Computed values

LAK on r2SCAN geometries gives an O atom (bonded to 1 In, 2 Ga and 1 Zn; 2.79 Å from the defect) at an O vacancy holding one H (charge +1; as H on metal; the missing O was bonded to 2 Ga and 1 Zn; nearest metals Ga at 1.8 Å, Ga at 2.0 Å, Zn at 2.7 Å, Zn at 2.9 Å and Zn at 3.2 Å) in a-InGaZnO4 obtained at a quenching rate of 3 K ps⁻¹ (remark: such values missed their lab check; a learned potential made the glass) a ¹⁷O NMR quadrupolar coupling parameter C_Q of 2.10 MHz.
r2SCAN+rVV10 predicts that the reaction O-H* + TaCl5 → O-TaCl4* + HCl (first ligand exchange) on α-cristobalite SiO2(101) with 4.9 single silanols per nm² (1.63 nm² cell) (remark: this method missed its lab check on barriers) has an activation energy from the adsorbed state of 0.46 eV, an E_TS relative to separated reactants of -0.69 eV, a barrier for the back reaction out of an intermediate of 0.48 eV and an overall kinetic barrier for reaction and desorption (largest cumulative climb between any state and a later one) of 0.64 eV.